[r²SCAN molecular dynamics] HfO2, knocked-on hafnium atom, monoclinic baddeleyite structure, axes a < b < c, β = 99°, bonded to 7 O, 192-atom cell at 0 K, kicked about 3° off the line of one of its bonds, away from that neighbour, 16° from pointing at a bonded neighbour, 68° from the c axis, on a line that passes 0.6 Å from the O atom 2.1 Å ahead (remark: this method missed its lab check in oxides; from the kinematics of one head-on collision with a free atom): lowest Xe ion impact energy that can deliver the threshold recoil for any residual damage = 60.4 eV, E_min of electrons to transfer Ed (any surviving defect) = 1760 keV